[r2SCAN] monoclinic ZrO2 (P21/c), Cl_{O}–Ga_{Zr} pair, charge 0, on the O site with 3 Zr at 2.05 to 2.16 Å, atom: Zr with 6 O at 2.06 to 2.23 Å and 1 Cl at 2.49 Å, 2.5 Å from the defect: net Bader charge on Zr in the ground state = 2.60 e, shift in the QTAIM atomic charge of Zr from its value in the defect-free crystal = -0.07 e